Computed values

An O atom (bonded to 2 In and 1 Zn; 3.57 Å from the defect) at an O vacancy (charge +2; the missing O was bonded to 1 In, 1 Ga and 1 Zn; nearest metals In at 2.3 Å, Zn at 2.4 Å, Ga at 2.8 Å, In at 3.1 Å and Ga at 3.4 Å) in amorphous InGaZnO4 of low density (5.24 g/cm³) was studied in r2SCAN (remark: not checked against measurements; a learned potential made the glass; without the cell's charged background, about 0.2 eV higher per unit of positive charge; with the core hole its sign may differ), where its ΔE_B(O 1s, initial state) with respect to the pristine-film O average equals 0.36 eV and its O 1s binding energy shift in the initial-state approximation, relative to the same atom without the defect equals 0.17 eV.

The model's only O atom bonded to two Hf and two In in the amorphous HfO2 in a stack of amorphous HfO2 on amorphous InGaZnO4 was studied in PBEsol on HSE06 geometries (remark: atoms' shifts narrowly missed their lab check; one small model of the interface; the band offset between the layers probably has the wrong sign), where its O 1s binding energy shift in the initial-state approximation, relative to the average binding energy in the interior of the amorphous InGaZnO4 equals -0.12 eV.

An O atom (bonded to 3 Ga; 3.26 Å from the defect) at interstitial H (charge +1; as a hydroxyl; nearest metals Zn at 2.5 Å, Zn at 2.5 Å, Zn at 2.7 Å, Zn at 2.9 Å and Zn at 3.2 Å) in amorphous ternary oxide containing gallium and zinc in a mole ratio of 1 to 2 was studied in r2SCAN (remark: not checked against measurements; a learned potential made the glass; includes a lasting rearrangement of the glass; without the cell's charged background, about 0.2 eV higher per unit of positive charge; with the core hole its sign may differ), where its ΔE_B(O 1s, initial state) with respect to the pristine-film O average equals -0.04 eV and its O 1s binding energy shift in the initial-state approximation, relative to the same atom without the defect equals -0.13 eV.

An O atom (neighbours In at 2.17 Å (which has 6 O), In at 2.23 Å (5 O), In at 2.23 Å (5 O), In at 2.27 Å (6 O)) in amorphous multicomponent oxide with In, Ga and Zn cations in a mole ratio of 10:1:1 (defect-free, quenched sample 4) was studied in r2SCAN (remark: not checked against measurements; a learned potential made the glass), where its ΔE_B(O 1s, initial state) with respect to the pristine-film O average equals -0.40 eV.

Within r2SCAN, an O atom (bonded to 3 In and 1 Zn; 3.22 Å from the defect) at an O vacancy (charge 0; the missing O was bonded to 2 In and 2 Zn; nearest metals Zn at 1.7 Å, In at 1.8 Å, In at 2.1 Å, Zn at 2.9 Å and Zn at 3.5 Å) in amorphous In-Zn oxide (In:Zn = 1:2) (remark: not checked against measurements; a learned potential made the glass; it may ionize in a larger cell; with the core hole its sign may differ) is found to have a ΔE_B(O 1s, initial state) with respect to the pristine-film O average of 0.10 eV and an O 1s binding energy shift in the initial-state approximation, relative to the same atom without the defect of 0.15 eV.

An O atom (bonded to 3 In and 1 Ga; 3.43 Å from the defect) at interstitial H (charge -1; as a hydroxyl; nearest metals Ga at 2.4 Å, In at 2.5 Å, Ga at 2.6 Å, In at 2.6 Å and In at 2.7 Å) in amorphous ternary oxide containing indium and gallium in a mole ratio of 2 to 1 was studied in r2SCAN (remark: not checked against measurements; a learned potential made the glass; metals trap two of the electrons, and in HSE06 such forms are almost never as stable as charge +1; without the cell's charged background, about 0.2 eV higher per unit of positive charge; with the core hole its sign may differ), where its ΔE_B(O 1s, initial state) with respect to the pristine-film O average equals 0.06 eV and its O 1s binding energy shift in the initial-state approximation, relative to the same atom without the defect equals -0.02 eV.

Within r2SCAN, an O atom (bonded to 3 In and 1 Zn; 3.63 Å from the defect) at interstitial H (charge -1; as a hydroxyl; nearest metals In at 2.5 Å, Zn at 2.7 Å, In at 2.7 Å, In at 2.8 Å and Zn at 3.1 Å) in amorphous In-Ga-Zn oxide (In:Ga:Zn = 3:1:1) (remark: not checked against measurements; a learned potential made the glass; it may ionize in a larger cell; metals trap two of the electrons, and in HSE06 such forms are almost never as stable as charge +1; without the cell's charged background, about 0.2 eV higher per unit of positive charge; with the core hole its sign may differ) is found to have a ΔE_B(O 1s, initial state) with respect to the pristine-film O average of -0.31 eV and an O 1s binding energy shift in the initial-state approximation, relative to the same atom without the defect of 0.02 eV.

Within r2SCAN, an O atom (neighbours Ga at 1.86 Å (which has 4 O), Ga at 1.99 Å (4 O), In at 2.05 Å (4 O); 2.4 Å from the defect) at an O vacancy holding two H (charge 0; as two H on metals; the missing O was bonded to 3 In and 1 Ga; nearest metals In at 2.2 Å, In at 2.2 Å, In at 2.2 Å, Ga at 2.3 Å and In at 3.1 Å) in amorphous multicomponent oxide with In, Ga and Zn cations in a mole ratio of 4:1:1 (remark: not checked against measurements; a learned potential made the glass; with the core hole its sign may differ) is found to have a ΔE_B(O 1s, initial state) with respect to the pristine-film O average of 0.20 eV and an O 1s binding energy shift in the initial-state approximation, relative to the same atom without the defect of -0.54 eV.